Relaxed structures from a DFT study of interstitial C near the interface of nitrided SiO2 on 4H-SiC(11-20)

They can include metastable forms and reference structures, such as a clean host or a free molecule. Learned potentials proposed many of the starting structures, and made any amorphous part.

A periodic cell (C69H4N12O60Si107, charge -2), relaxed in r2SCAN:
252
Lattice="10.6618 0 0 0 10.0772 0 0.2082 1.0451 27.3764" pbc="T T T"
Si 0.942 2.402 0.414
Si 2.704 0.088 0.642
C 2.822 1.987 0.576
C 0.915 4.976 0.676
Si 9.884 5.539 0.656
Si 6.199 7.803 0.721
C 6.31 9.675 0.732
Si 8.019 0.388 0.757
Si 6.293 2.842 0.791
Si 4.59 5.252 0.804
Si 0.907 7.8 0.798
N 7.879 2.136 0.902
N 6.226 4.594 0.91
N 4.63 7.011 0.916
N 9.908 7.302 0.896
N 1.061 9.562 0.924
C 0.082 2.09 2.129
Si 8.969 2.79 2.139
C 8.947 4.678 2.114
Si 0.101 0.212 2.213
Si 5.397 0.25 2.232
Si 3.601 2.712 2.205
Si 1.849 5.269 2.178
Si 7.183 5.267 2.211
C 7.199 7.165 2.172
Si 3.653 7.719 2.236
Si 8.957 7.846 2.217
C 3.662 9.61 2.176
C 8.964 9.725 2.201
C 5.38 2.13 2.261
C 3.622 4.609 2.253
C 1.885 7.155 2.255
Si 2.737 0.196 3.73
C 2.72 2.092 3.739
Si 0.948 2.745 3.699
Si 9.857 5.276 3.699
Si 6.304 7.785 3.748
Si 8.089 0.268 3.758
C 8.099 2.165 3.751
Si 6.304 2.764 3.768
C 0.966 4.628 3.758
C 6.31 4.652 3.784
Si 4.517 5.243 3.78
C 4.53 7.146 3.793
C 9.842 7.183 3.762
Si 0.976 7.781 3.771
C 0.957 9.669 3.784
C 6.31 9.682 3.759
Si 0.079 0.24 5.301
Si 5.412 0.231 5.288
C 0.077 2.13 5.282
C 5.406 2.124 5.304
Si 3.617 2.739 5.277
Si 8.972 2.766 5.288
C 3.624 4.624 5.314
C 8.97 4.652 5.28
Si 1.843 5.246 5.291
Si 7.193 5.274 5.299
C 1.853 7.149 5.314
C 7.192 7.169 5.294
Si 3.629 7.776 5.305
Si 8.968 7.792 5.294
C 3.634 9.668 5.291
C 8.964 9.684 5.301
C 2.738 2.122 6.838
C 8.072 2.132 6.839
Si 0.958 2.755 6.818
Si 6.294 2.754 6.831
C 0.962 4.637 6.85
C 6.297 4.641 6.844
Si 4.513 5.263 6.833
Si 9.854 5.268 6.822
C 4.52 7.16 6.85
C 9.851 7.166 6.841
Si 0.967 7.784 6.833
Si 6.296 7.788 6.823
C 6.297 9.677 6.835
Si 2.74 10.306 6.827
Si 8.076 10.316 6.828
C 0.965 9.676 6.852
C 0.074 2.126 8.377
C 5.401 2.128 8.371
Si 3.624 2.751 8.373
Si 8.959 2.754 8.371
C 3.626 4.638 8.382
C 8.96 4.64 8.375
Si 1.846 5.268 8.368
Si 7.186 5.269 8.37
C 1.855 7.164 8.377
C 7.186 7.165 8.366
Si 3.629 7.788 8.374
Si 8.963 7.789 8.365
C 3.629 9.678 8.38
C 8.963 9.68 8.378
Si 0.077 10.312 8.382
Si 5.406 10.313 8.359
C 2.732 2.126 9.93
C 8.064 2.129 9.926
Si 0.953 2.748 9.913
Si 6.285 2.757 9.898
C 0.961 4.636 9.92
C 6.292 4.643 9.916
Si 4.516 5.269 9.907
Si 9.845 5.267 9.905
C 4.526 7.168 9.923
C 9.855 7.163 9.906
Si 0.972 7.786 9.902
Si 6.303 7.792 9.894
C 0.966 9.676 9.943
C 6.297 9.681 9.898
Si 2.742 10.309 9.918
Si 8.075 10.312 9.907
C 5.401 2.14 11.44
Si 1.851 5.257 11.442
Si 7.17 5.278 11.445
C 1.865 7.166 11.434
C 7.193 7.176 11.433
Si 8.981 7.792 11.432
Si 5.416 10.317 11.42
C 10.723 2.123 11.459
Si 8.94 2.741 11.47
Si 3.61 2.76 11.461
C 8.943 4.634 11.463
C 3.638 4.651 11.456
Si 3.646 7.791 11.458
C 3.629 9.688 11.473
C 8.958 9.685 11.458
Si 10.736 10.304 11.483
Si 0.906 2.718 13.019
Si 6.269 2.765 12.989
C 0.949 4.62 12.998
C 6.284 4.655 13.035
Si 4.498 5.283 13.007
Si 9.861 5.274 12.966
C 4.57 7.165 13.033
C 9.904 7.163 12.973
Si 1.012 7.782 12.983
Si 6.336 7.79 12.984
C 6.31 9.686 12.967
Si 2.722 10.331 13.014
Si 8.088 10.293 13.017
C 2.682 2.137 13.055
C 8.036 2.119 13.057
C 0.967 9.67 13.095
N 10.594 1.999 14.345
N 5.241 2.139 14.275
N 3.511 4.622 14.333
N 2.027 7.104 14.261
N 7.338 7.134 14.293
Si 1.899 5.366 14.42
Si 8.953 7.811 14.444
N 9.024 9.573 14.364
Si 5.361 10.452 14.374
Si 9.009 2.76 14.544
Si 3.658 2.868 14.474
Si 7.258 5.374 14.474
Si 3.604 7.817 14.488
C 3.666 9.682 14.496
C 9.014 4.664 14.563
Si 10.612 10.324 14.569
H 3.158 10.04 15.401
O 6.356 10.111 15.595
O 0.937 5.155 15.749
H 8.434 2.27 15.819
O 6.481 4.935 15.831
O 9.659 7.109 15.763
Si 9.996 5.497 15.922
O 4.194 7.321 15.926
O 3.157 2.516 16.009
O 0.446 9.895 16.098
O 4.161 4.685 17.141
Si 5.745 5.049 17.242
Si 6.402 10.02 17.172
Si 3.337 3.324 17.416
O 9.554 5.055 17.42
Si 4.642 7.594 17.448
O 5.157 9.113 17.648
O 7.795 9.364 17.592
Si 0.533 9.981 17.725
O 6.403 1.415 17.787
O 5.839 6.56 17.795
O 0.392 1.454 18.135
O 1.899 3.589 18.077
O 6.404 3.997 18.271
O 1.958 9.443 18.272
O 4.213 2.509 18.522
O 3.422 7.34 18.478
O 10.086 9.159 18.594
Si 5.821 2.563 18.732
Si 0.952 2.672 19.02
Si 9.879 5.031 19
Si 8.529 9.293 19.023
O 0.43 6.06 19.336
Si 2.738 8.517 19.352
O 10.33 3.547 19.458
O 7.872 8.023 19.771
O 8.612 5.497 19.902
O 8.259 10.589 19.967
O 3.939 9.329 20.057
O 6.293 2.321 20.239
O 1.838 2.173 20.266
O 1.768 7.928 20.509
Si 0.636 6.811 20.765
Si 8.407 6.87 20.761
Si 7.197 1.204 20.991
O 9.866 7.43 21.226
Si 4.546 9.777 21.485
O 6.137 10.138 21.466
O 3.748 1.048 21.837
Si 2.361 1.86 21.753
O 0.996 5.75 21.928
O 7.408 6.631 21.991
O 8.046 1.975 22.133
O 1.167 1.001 22.442
O 4.248 8.573 22.512
O 2.694 3.196 22.601
O 9.653 4.145 22.646
O 6.973 4.223 22.91
Si 8.307 3.298 23.056
Si 10.82 5.167 23.206
Si 6.792 5.801 23.262
O 5.254 6.308 23.503
Si 4.87 7.872 23.834
O 10.157 6.352 24.043
Si 1.03 10.861 24.049
O 6.289 8.579 24.052
Si 2.365 3.41 24.186
O 1.22 4.523 24.204
O 10.14 10.787 24.424
O 1.911 9.593 24.471
O 8.568 2.819 24.582
O 7.635 6.015 24.617
O 1.733 2.046 24.76
O 8.802 8.32 24.866
O 7.523 10.576 24.93
O 3.65 3.744 25.08
Si 9.014 6.733 25.109
O 3.923 8.161 25.112
Si 8.873 1.349 25.194
Si 7.37 8.992 25.155
Si 2.806 9.163 25.76
Si 4.058 3.938 26.645
O 9.249 6.374 26.635
O 6.904 8.454 26.596
O 3.422 10.431 26.614
O 1.793 8.424 26.749
O 9.113 1.239 26.773
H 0.577 2.49 26.845
O 5.638 3.461 26.827
O 4.128 5.566 26.874
N 0.864 4.958 27.201
H 5.979 11.086 27.226

A periodic cell (C69H4N12O60Si107, charge +2), relaxed in HSE06:
252
Lattice="10.6618 0 0 0 10.0772 0 0.2082 1.0451 27.3764" pbc="T T T"
C 0.97 3.992 0.244
C 2.843 1.962 0.547
Si 0.99 2.142 0.474
Si 2.765 0.039 0.637
Si 8.025 0.407 0.734
N 0.805 5.047 0.719
Si 9.623 5.634 0.668
Si 6.218 7.822 0.729
C 6.317 9.695 0.73
Si 6.289 2.856 0.793
Si 4.606 5.277 0.791
Si 0.921 7.88 0.793
N 7.875 2.164 0.908
N 6.222 4.609 0.922
N 4.646 7.022 0.932
N 9.942 7.282 0.924
N 1.058 9.633 0.906
C 0.066 2.099 2.108
C 8.942 4.701 2.122
Si 5.417 0.264 2.238
Si 3.601 2.708 2.214
Si 8.924 2.781 2.163
C 3.592 4.63 2.233
Si 7.141 5.298 2.241
C 7.209 7.184 2.187
Si 3.7 7.75 2.249
C 3.676 9.626 2.184
C 8.964 9.74 2.195
Si 0.084 0.203 2.254
C 5.37 2.151 2.253
C 1.889 7.211 2.256
Si 8.949 7.874 2.267
Si 1.955 5.401 2.424
C 2.715 2.111 3.73
C 8.093 2.182 3.749
Si 0.951 2.74 3.717
C 0.927 4.647 3.723
Si 9.818 5.321 3.749
Si 2.749 0.211 3.75
Si 8.083 0.28 3.777
Si 6.29 2.771 3.783
C 6.301 4.662 3.783
Si 4.527 5.273 3.811
C 4.535 7.165 3.798
C 9.843 7.212 3.774
Si 0.963 7.823 3.816
Si 6.311 7.811 3.776
C 0.961 9.697 3.785
C 6.311 9.704 3.759
Si 5.413 0.247 5.308
Si 0.073 0.256 5.328
C 5.401 2.141 5.296
C 0.07 2.15 5.261
Si 3.62 2.748 5.3
Si 8.957 2.779 5.306
C 3.614 4.64 5.303
C 8.956 4.668 5.276
Si 1.847 5.283 5.329
Si 7.18 5.297 5.325
C 1.857 7.174 5.308
C 7.192 7.188 5.297
Si 3.638 7.802 5.329
Si 8.96 7.82 5.329
C 3.634 9.688 5.287
C 8.962 9.708 5.298
C 2.731 2.137 6.825
C 8.066 2.15 6.829
Si 0.958 2.761 6.832
Si 6.287 2.769 6.846
C 0.95 4.649 6.825
C 6.289 4.657 6.837
Si 9.842 5.294 6.84
C 4.52 7.177 6.845
C 9.852 7.185 6.837
Si 6.295 7.809 6.846
C 0.964 9.695 6.844
C 6.294 9.696 6.83
Si 2.739 10.322 6.846
Si 8.069 10.333 6.85
Si 4.514 5.283 6.857
Si 0.963 7.807 6.857
C 0.066 2.139 8.355
C 5.395 2.143 8.359
Si 3.62 2.763 8.385
Si 8.952 2.766 8.384
C 3.619 4.652 8.369
C 8.953 4.654 8.361
Si 1.847 5.285 8.38
Si 7.18 5.29 8.384
C 1.857 7.178 8.363
C 7.188 7.181 8.358
Si 3.631 7.805 8.391
Si 8.96 7.807 8.383
C 3.627 9.694 8.37
C 8.96 9.695 8.369
Si 0.073 10.324 8.398
Si 5.403 10.327 8.374
C 2.726 2.139 9.915
C 8.057 2.142 9.909
Si 0.948 2.758 9.914
Si 6.282 2.769 9.905
C 0.952 4.647 9.896
C 6.288 4.657 9.902
Si 4.515 5.286 9.914
Si 9.839 5.281 9.914
C 4.527 7.182 9.911
C 9.857 7.175 9.894
Si 0.971 7.8 9.909
Si 6.302 7.807 9.903
C 0.963 9.689 9.929
C 6.295 9.694 9.888
Si 2.738 10.321 9.927
Si 8.07 10.325 9.918
C 10.717 2.131 11.436
C 5.395 2.151 11.421
C 8.938 4.644 11.445
C 3.633 4.66 11.435
Si 1.849 5.271 11.437
C 1.868 7.177 11.414
C 7.196 7.186 11.417
Si 8.981 7.804 11.437
C 8.957 9.695 11.443
Si 5.414 10.328 11.427
Si 8.934 2.75 11.471
Si 3.607 2.768 11.468
Si 7.166 5.29 11.45
Si 3.647 7.802 11.463
C 3.628 9.699 11.458
Si 10.732 10.312 11.489
C 2.679 2.147 13.035
C 8.033 2.129 13.036
Si 0.904 2.722 13.011
Si 6.265 2.774 12.982
C 0.944 4.626 12.969
C 6.28 4.663 13.016
Si 4.496 5.293 13.002
Si 9.859 5.287 12.961
C 4.571 7.175 13.016
C 9.907 7.173 12.952
Si 1.012 7.791 12.974
Si 6.336 7.8 12.98
C 6.31 9.695 12.954
Si 2.72 10.34 13.009
Si 8.086 10.302 13.017
C 0.966 9.679 13.074
N 5.234 2.142 14.244
N 2.033 7.105 14.224
N 10.586 2.002 14.31
N 3.502 4.626 14.301
N 7.344 7.137 14.264
N 9.027 9.579 14.34
Si 1.897 5.374 14.404
Si 8.952 7.818 14.433
Si 5.359 10.46 14.374
Si 9.008 2.769 14.534
Si 3.658 2.876 14.47
C 9.015 4.671 14.54
Si 7.259 5.382 14.469
Si 3.603 7.825 14.483
C 3.663 9.69 14.478
Si 10.612 10.33 14.564
H 3.156 10.046 15.384
O 6.35 10.12 15.588
O 0.932 5.16 15.714
O 9.66 7.112 15.736
H 8.43 2.272 15.798
O 6.481 4.935 15.808
Si 9.998 5.506 15.91
O 4.183 7.322 15.908
O 3.164 2.522 15.992
O 0.458 9.89 16.072
O 4.172 4.673 17.115
Si 5.751 5.044 17.228
Si 6.388 10.009 17.17
Si 3.35 3.318 17.411
O 9.564 5.066 17.403
Si 4.639 7.586 17.433
O 5.132 9.111 17.625
O 7.764 9.325 17.596
Si 0.54 9.958 17.706
O 6.414 1.402 17.785
O 5.842 6.558 17.765
O 0.415 1.431 18.102
O 1.914 3.569 18.077
O 6.417 3.992 18.248
O 1.947 9.402 18.274
O 4.23 2.505 18.51
O 3.43 7.316 18.468
O 10.077 9.15 18.558
Si 5.836 2.562 18.714
Si 0.949 2.649 18.989
Si 9.881 5.001 18.981
Si 8.53 9.277 19.005
O 0.445 6.001 19.35
Si 2.737 8.477 19.343
O 10.318 3.511 19.421
O 7.92 8.01 19.795
O 8.622 5.467 19.897
O 8.261 10.569 19.956
O 3.93 9.289 20.071
O 6.308 2.319 20.227
O 1.799 2.143 20.267
O 1.787 7.876 20.514
Si 8.442 6.839 20.749
Si 0.669 6.752 20.763
Si 7.199 1.188 20.959
O 9.902 7.34 21.269
Si 4.552 9.77 21.468
O 6.135 10.136 21.468
Si 2.352 1.818 21.721
O 3.74 1.029 21.842
O 1.056 5.694 21.945
O 7.446 6.61 22.002
O 8.048 1.938 22.132
O 1.184 0.958 22.471
O 2.654 3.159 22.599
O 4.269 8.593 22.55
O 9.672 4.108 22.673
O 6.987 4.195 22.926
Si 8.312 3.259 23.026
Si 0.191 5.119 23.179
Si 6.81 5.774 23.23
O 5.281 6.287 23.517
Si 4.885 7.846 23.823
O 10.22 6.317 24.048
O 6.299 8.537 24.131
Si 1.034 10.824 24.054
Si 2.347 3.357 24.159
O 1.198 4.473 24.275
O 10.153 10.751 24.468
O 8.562 2.786 24.573
O 7.655 5.983 24.619
O 1.86 9.539 24.552
O 1.745 2.001 24.804
Si 9.037 6.684 25.034
O 8.844 8.275 24.96
O 7.542 10.529 25.03
O 3.62 3.735 25.083
O 3.921 8.095 25.129
Si 8.88 1.335 25.183
Si 7.396 8.945 25.192
Si 2.81 9.085 25.757
Si 4.101 3.934 26.594
O 9.402 6.231 26.581
H 0.457 2.776 26.668
O 6.973 8.408 26.662
O 3.422 10.348 26.651
O 9.156 1.308 26.783
O 5.655 3.475 26.824
O 1.823 8.342 26.827
O 4.084 5.551 26.915
H 5.994 11.091 27.212

A periodic cell (C69H4N12O60Si107, charge +2), relaxed in HSE06:
252
Lattice="10.6618 0 0 0 10.0772 0 0.2082 1.0451 27.3764" pbc="T T T"
C 2.84 2.213 0.497
Si 2.677 0.211 0.584
Si 1.043 2.939 0.619
Si 8.122 0.312 0.741
Si 6.432 2.699 0.729
N 6.632 4.435 0.683
Si 10.018 5.385 0.709
C 6.345 9.64 0.68
Si 6.148 7.82 0.82
Si 0.961 7.896 0.788
N 7.991 2.035 0.916
N 0.965 4.701 0.862
N 10.049 7.14 0.901
N 1.054 9.655 0.851
C 4.385 5.825 1.117
N 4.49 7.145 1.2
C 0.139 2.166 2.119
Si 3.697 2.865 2.098
C 3.685 4.902 2.064
C 7.224 7.145 2.131
Si 0.141 0.278 2.188
Si 5.424 0.294 2.212
C 5.44 2.191 2.2
Si 9.008 2.765 2.181
C 9.034 4.67 2.155
Si 7.275 5.24 2.168
Si 1.84 5.384 2.224
Si 9.032 7.798 2.195
C 9.032 9.685 2.184
C 3.642 9.772 2.152
C 1.851 7.25 2.28
Si 3.546 7.94 2.442
Si 2.76 0.348 3.73
Si 8.127 0.279 3.747
C 8.129 2.181 3.739
C 2.786 2.257 3.661
Si 0.989 2.818 3.716
C 1.01 4.706 3.749
C 6.323 4.695 3.693
C 6.338 9.732 3.718
Si 6.338 2.797 3.751
Si 9.886 5.316 3.752
Si 4.56 5.382 3.773
C 9.85 7.215 3.767
C 4.554 7.263 3.842
Si 6.338 7.847 3.768
Si 0.955 7.87 3.809
C 0.99 9.765 3.756
Si 0.102 0.303 5.302
Si 5.439 0.294 5.282
C 0.111 2.193 5.258
C 5.436 2.187 5.262
Si 3.661 2.822 5.261
Si 8.994 2.803 5.293
C 3.657 4.71 5.257
C 8.987 4.691 5.269
Si 1.875 5.338 5.301
Si 7.216 5.324 5.274
C 1.875 7.235 5.303
C 7.212 7.217 5.275
Si 8.983 7.845 5.308
C 8.99 9.733 5.281
C 3.651 9.767 5.261
Si 3.644 7.877 5.36
Si 2.759 0.306 6.826
Si 8.096 0.291 6.828
C 2.764 2.197 6.791
C 8.094 2.183 6.814
Si 0.986 2.813 6.818
Si 6.318 2.808 6.818
C 0.985 4.7 6.815
C 6.316 4.699 6.796
Si 4.543 5.337 6.827
Si 9.871 5.328 6.828
C 4.541 7.231 6.85
C 9.872 7.221 6.823
Si 6.316 7.85 6.829
Si 0.982 7.854 6.846
C 0.987 9.743 6.827
C 6.318 9.736 6.803
C 0.092 2.182 8.343
C 5.42 2.185 8.333
C 3.645 4.698 8.341
C 8.976 4.692 8.348
C 7.208 7.22 8.34
Si 3.645 2.81 8.357
Si 8.977 2.804 8.368
Si 1.868 5.329 8.365
Si 7.204 5.328 8.355
C 1.875 7.222 8.355
Si 8.982 7.844 8.365
Si 3.647 7.852 8.388
C 3.646 9.741 8.351
C 8.982 9.733 8.352
Si 0.094 10.367 8.379
Si 5.423 10.369 8.351
C 2.747 2.181 9.89
C 8.077 2.178 9.893
Si 0.967 2.798 9.899
Si 6.302 2.807 9.882
C 0.972 4.687 9.884
C 6.306 4.695 9.877
Si 4.534 5.327 9.892
Si 9.858 5.318 9.901
C 4.544 7.222 9.902
C 9.873 7.213 9.882
Si 0.987 7.84 9.896
Si 6.319 7.845 9.886
C 0.981 9.729 9.914
C 6.312 9.732 9.868
Si 2.755 10.363 9.908
Si 8.089 10.363 9.898
C 5.412 2.188 11.401
C 10.733 2.168 11.422
Si 3.623 2.805 11.445
C 3.648 4.696 11.415
C 8.953 4.679 11.432
Si 1.863 5.307 11.425
Si 7.181 5.326 11.431
C 1.881 7.213 11.403
C 7.209 7.221 11.401
Si 3.661 7.839 11.45
Si 8.994 7.839 11.421
C 3.643 9.736 11.441
C 8.971 9.73 11.427
Si 5.428 10.364 11.407
Si 8.95 2.785 11.454
Si 10.747 10.349 11.472
C 9.917 7.205 12.941
C 6.322 9.728 12.938
C 2.692 2.18 13.013
C 8.047 2.163 13.02
Si 0.916 2.754 12.997
Si 6.278 2.806 12.964
C 0.954 4.658 12.96
C 6.291 4.696 12.999
Si 4.507 5.325 12.985
Si 9.869 5.319 12.951
C 4.582 7.208 13.002
Si 1.022 7.824 12.959
Si 6.347 7.832 12.964
Si 8.097 10.335 12.997
Si 2.732 10.373 12.991
C 0.977 9.712 13.06
N 5.246 2.172 14.229
N 2.038 7.136 14.211
N 10.598 2.03 14.3
N 3.512 4.656 14.286
N 7.352 7.168 14.251
N 9.031 9.609 14.324
Si 3.667 2.906 14.447
Si 1.904 5.405 14.395
Si 8.959 7.848 14.419
Si 5.368 10.488 14.357
Si 9.019 2.798 14.52
C 9.02 4.701 14.534
Si 7.262 5.413 14.456
Si 3.607 7.853 14.464
C 3.671 9.719 14.461
Si 10.617 10.356 14.548
H 3.164 10.078 15.366
O 6.344 10.134 15.582
O 0.938 5.192 15.709
O 9.662 7.142 15.727
H 8.437 2.296 15.782
O 6.467 4.974 15.793
Si 10.001 5.537 15.905
O 4.171 7.33 15.89
O 3.158 2.539 15.964
O 0.439 9.894 16.061
O 4.149 4.679 17.11
Si 5.728 5.06 17.21
Si 6.354 10.003 17.162
Si 3.333 3.316 17.392
O 9.561 5.104 17.404
Si 4.604 7.595 17.419
O 5.074 9.13 17.604
O 7.691 9.26 17.612
Si 0.482 9.944 17.695
O 6.417 1.391 17.788
O 5.806 6.57 17.767
O 0.343 1.418 18.09
O 1.894 3.532 18.068
O 6.403 3.997 18.218
O 1.881 9.391 18.288
O 3.389 7.318 18.448
O 4.221 2.498 18.482
O 10.017 9.127 18.542
Si 5.825 2.568 18.688
Si 0.909 2.625 18.971
Si 9.869 5.009 18.981
Si 8.474 9.238 19.01
Si 2.694 8.467 19.334
O 10.297 3.513 19.407
O 0.435 6.002 19.364
O 7.869 7.991 19.848
O 8.623 5.464 19.93
O 8.206 10.545 19.941
O 3.889 9.297 20.044
O 6.284 2.336 20.21
O 1.734 2.082 20.252
O 1.786 7.852 20.536
Si 0.645 6.748 20.78
Si 8.435 6.829 20.792
Si 7.154 1.185 20.933
O 9.891 7.374 21.271
Si 4.496 9.769 21.445
O 6.069 10.161 21.462
Si 2.232 1.747 21.723
O 3.635 0.979 21.873
O 0.974 5.674 21.965
O 8.019 1.907 22.108
O 7.499 6.558 22.095
O 1.061 0.869 22.448
O 4.264 8.549 22.502
O 2.481 3.081 22.615
O 9.692 3.983 22.827
O 7.008 4.152 23.018
Si 8.297 3.157 23.086
Si 10.828 5.097 23.235
Si 6.815 5.728 23.301
O 5.264 6.244 23.517
Si 4.855 7.812 23.776
O 10.082 6.286 24.04
Si 0.882 10.761 24.033
O 6.329 8.414 24.08
Si 2.22 3.286 24.186
O 1.26 4.569 24.312
O 9.995 10.495 24.394
O 1.853 9.584 24.549
O 8.427 2.545 24.596
O 1.397 2.026 24.789
O 7.573 5.928 24.775
O 3.599 3.43 25.03
O 3.966 8.196 25.111
Si 8.808 1.118 25.224
Si 9.042 6.506 25.219
Si 7.277 8.708 25.291
O 7.439 10.29 25.306
O 8.738 8.094 25.376
Si 2.831 9.191 25.753
O 4.66 5.432 26.266
Si 4.223 3.82 26.452
O 3.428 10.493 26.612
O 9.568 5.993 26.654
O 6.442 7.935 26.703
O 9.226 1.168 26.778
O 5.736 3.251 26.807
H 0.505 3.683 26.766
O 1.943 8.389 26.843
Si 5.688 6.282 27.152
H 6.032 11.058 27.171
